Crystal  Symmetry  Method  Enthalpy of formation [eV atom⁻¹]
eta-carbide W3Ni3C  -  r2SCAN  -0.01
Mn3Ni  I4/mmm, No. 139  r2SCAN  -0.10
MgAu2In  Pmmn  r2SCAN  -0.41
C34H18O2  C2  r2SCAN+rVV10  -0.01
C11H15Cl2N2O3Re  P21  r2SCAN+rVV10  -0.35
TiV2Au  Ama2, No. 40  r2SCAN  -0.23
CsCuRhF6  Imma, No. 74  r2SCAN+U  -2.19
Na2NpGeO6  P4_2/m, No. 84  r2SCAN+U  -2.45
ScHfCo  C2/m, No. 12  r2SCAN  -0.16
MnNiPd2  P4/mmm, No. 123  r2SCAN  -0.28
MgSn3  Pm-3m, No. 221  r2SCAN  0.09
Ag5Br6  C2/m  r2SCAN+rVV10  -0.42